First-principles data

ordered Cs0.5Rb0.5LaO2 (space group P-6m2) (-3% uniaxial strain along [1-100], other dimensions held) was studied in SevenNet-l3i5 (machine-learned potential), where its energy relative to the unstrained cell equals 8.339 meV/atom and its uniaxial stress, positive in tension equals -4.350 GPa.
TaScN2O (space group P4mm) was studied in r²SCAN, where its calculated smallest direct gap equals 2.008 eV.
rutile lead dioxide (+3% biaxial strain in the (001) plane, other dimensions held) was studied in r²SCAN, where its energy relative to the unstrained cell equals 18.04 meV/atom and its mean in-plane stress, positive in tension equals 6.579 GPa.
AsOFCl2 (space group P21/c) was studied in SevenNet-l3i5 (machine-learned potential) (remark: doubtful: it includes the strain energy of another functional's geometry), where its energy of formation equals -1.0 eV/atom.
NbTi3O8 (space group Cmmm) was studied in MACE-MPA-0 (machine-learned potential), where its shear modulus (Hill average) equals 62.20 GPa, its Young's modulus (Hill average) equals 170.8 GPa, its Poisson's ratio (Hill average) equals 0.373, its longitudinal speed of sound in a polycrystal equals 7.756 km/s, its transverse speed of sound in a polycrystal equals 3.487 km/s and its elastic Debye temperature equals 546.0 K.
Within DFT-LDA, Ag2S3 (space group Immm) is found to have an energy of formation of 0.1 eV/atom.
rhombohedral barium bismuthate (+2.4% shear strain between [0001] and [11-20]) was studied in GGA-PBEsol (remark: doubtful: the cells may differ in a second way, such as a distortion that only some of them made, so their differences needn't come from the stated change), where its energy relative to the unstrained cell equals -0.136 meV/atom.
Within MACE-MPA-0 (machine-learned potential), MgCd (space group R-3m) is found to have a shear modulus (Hill average) of 10.81 GPa, a Young's modulus (Hill average) of 29.42 GPa, an energy relative to the Pmma structure of 41.24 meV/atom, a Poisson's ratio (Hill average) of 0.361, a longitudinal speed of sound in a polycrystal of 3.148 km/s and a transverse speed of sound in a polycrystal of 1.467 km/s.